DFT results

With r²SCAN+D3(BJ)-ATM, we obtain for a vanadium atom occupying a Ge lattice site in GeSnO4 (Cmmm, No. 65) (1/4 substitution) a computed widest gap near the Fermi level of 1.238 eV and a computed gap between filled and empty levels of 1.238 eV.
Calculations on neutral antisite Ge on the Te sublattice in Ge4SSe2Te (Pm, No. 6) (32-atom host supercell) with HSE06@PBE yield a computed widest gap near the Fermi level of 0.423 eV and a computed gap between filled and empty levels of 0.300 eV.
With HSE06@PBE, we obtain for magnesium indium aluminum oxide (MgInAlO4) (R3m, No. 160) a computed widest gap near the Fermi level of 4.043 eV and a computed gap between filled and empty levels of 4.043 eV.
Calculations on an Al atom occupying a Ge lattice site (site 2 of 2) in GeSiO4 (Pmmm, No. 47) (1/6 substitution) with PBEsol yield a computed widest gap near the Fermi level of 3.298 eV and a computed gap between filled and empty levels of 0.000 eV.